Calculations on ZrIrAlGa (space group Cmc2₁) with PBEsol yield a density of electronic states g(E) within roughly 0.4 eV on either side of the Fermi level of 0.500 states/eV per atom and a formation energy referenced to the Cmcm phases of ZrIrGa₂ and ZrIrAl₂ of -0.945 meV per atom. With HSE06, we obtain for Ga substituting for Co (6-fold site) in Ti4Co7Ge6 (space group Im-3m) (1 in 14) a density of electronic states g(E) within roughly 0.4 eV on either side of the Fermi level of 0.627 states/eV per atom. With PBEsol, we obtain for CoPd4 (space group C2/m) (remark: doubtful: it relaxed to a cell whose proportions differ from the given one's by over 8%) a density of electronic states g(E) within roughly 0.4 eV on either side of the Fermi level of 1.326 states/eV per atom, a near-EF spin polarization of -30.04 % and a largest local magnetic moment (spin contribution) of 2.042 μB. Calculations on the neutral nitrogen interstitial in ZrIrPt₂ (space group P4/mmm) (32 atoms per supercell) with r2SCAN yield a density of electronic states g(E) within roughly 0.4 eV on either side of the Fermi level of 0.472 states/eV per atom.